How well do first-principles methods describe rock-salt MnO (Fm-3m)?

Debye temperature
- calculated, r2SCAN+U: 534 K
- experiment: 515 K (single crystal, calorimetric, from T^3 term, 1-10 K, low-temperature specific heat)
- experiment: 534 K (300 K, from elastic constants, derived from measured elastic moduli at T)

Transverse speed of sound
- calculated, r2SCAN+U: 3.56 km/s
- experiment: 3.581 km/s (rock salt, 303 K, Hill average of single-crystal constants, resonance)
- experiment: 3.59 km/s (293 K)